First-principles data

When Co$_{2}$Pt$_{6}$Ni(010) surface [Fmmm] (5.6 Å film) is calculated with GGA-PBEsol, the net magnetic moment is 0.82 μB/atom.
When EuAl$_{2}$Ge$_{2}$(11-20) surface [P-3m1] (6.3 Å film) is calculated with HSE, the net magnetic moment is 1.40 μB/atom.
When BFO (BiFeO$_{3}$) [R-3c] is calculated with SCAN, the net magnetic moment is 1.00 μB/atom. When BiFeO3 (perovskite) is measured, the saturation moment per atom is 0.01 μB (in a saturating field, 5 K, weak ferromagnetism of canted antiferromagnet, epitaxial film, SQUID magnetometry).
We ran GGA-PBEsol on a slab model of the (010) surface of WIrCo$_{2}$ (about 9 Å thick ({10-10} on the underlying hexagonal axes)) and found that its net magnetic moment is 0.16 μB/atom.
When CoCu$_{6}$Al(11-20) surface [R-3m] (4.0 Å film) is calculated with GGA-PBEsol, the net magnetic moment is 0.19 μB/atom.
We ran r2SCAN+rVV10 on CrTiSiN [R3m] and found that its net magnetic moment is 0.58 μB/atom.
When DyTi$_{2}$Ga$_{4}$ [I4/mmm] is calculated with BEEF-vdW, the net magnetic moment is 0.64 μB/atom.
We ran GGA-PBEsol on LaMnSbO$_{6}$(11-20) surface [P312] (5.1 Å film) and found that its net magnetic moment is 0.33 μB/atom.